Computed values

* CaB2C6 (Fmm2): DFT-r2SCAN stiffness coefficient c44 12.2 GPa, stiffness coefficient c55 265 GPa, stiffness coefficient c66 17.3 GPa
* LaZnSbO (P4/nmm): r²SCAN + SOC (remark: The undoped crystal's own electrons and holes change the coefficient by 10 μV/K or more up to 10¹⁹ per cm³ at 300 K, up to 10²⁰ at 600 K and up to 10²⁰ at 900 K, and the second set's often at heavier doping and lower temperature too. Those values, of which some even have their sign reversed, hang on the gap, and on giving electrons and holes the same relaxation time. r2SCAN can close a real gap. HSE06 gives these bands a gap of 0.36 eV) Seebeck coefficient Sa of the undoped material at 300 K -55 μV K⁻¹, Seebeck coefficient Sa of the undoped material at 600 K -50 μV K⁻¹, Seebeck coefficient Sa of the undoped material at 900 K -36 μV K⁻¹, intrinsic Seebeck coefficient along the c axis at 300 K 34 μV K⁻¹, intrinsic Seebeck coefficient along the c axis at 600 K 69 μV K⁻¹, intrinsic Seebeck coefficient along the c axis at 900 K 96 μV K⁻¹
* strontium diselenite (P-1), for T = 600 K: DFT-r2SCAN 50% thermal conductivity accumulation frequency 35 cm⁻¹, 90% thermal conductivity accumulation frequency 142 cm⁻¹
* BiMgO(PO4) (P2_1/c): DFT-r2SCAN max. polar LO freq. 1130 cm⁻¹
* hafnium zirconium sulfide (HfZrS6) (Pm): DFT-r2SCAN (remark: signs depend on the cell's orientation) SHG coefficient d33 -8.54 pm/V, SHG coefficient d13 0.67 pm/V, SHG coefficient d31 0.60 pm/V, SHG coefficient d32 0.57 pm/V, SHG coefficient d11 -0.34 pm/V, SHG coefficient d12 0.10 pm/V
* Y3Mg3RhCuZn (P-6): DFT-r2SCAN plasma energy ħω_p 3.6 eV, RMS Fermi speed 0.38 ×10⁶ m/s, sum of the spin-up and spin-down DOS at the Fermi energy 0.76 per eV per atom, λe-ph 0.45, electron–phonon transport coupling constant λtr 0.48, phonon energy at which the cumulative transport electron-phonon coupling reaches half its total 13 meV
* tetragonal garnet calcium metagermanate: DFT-r2SCAN maximum phonon wavenumber 822 cm⁻¹, first moment of the normalized phonon density of states 381 cm⁻¹, Debye temperature θD from the average phonon frequency 731 K, width of the widest forbidden frequency range between phonon bands 69 cm⁻¹, energy of zero-point lattice vibrations 70.9 meV/atom, specific heat cv at 298 K 0.579 kJ/(kg K)
* gold indium sulfide (AuInS2) (R-3m), for T = 600 K: DFT-r2SCAN median free path ℓ of the phonons that carry heat 37 nm, median group velocity of heat-carrying phonons 2.1 km/s, median phonon lifetime (heat-carrying modes) 19 ps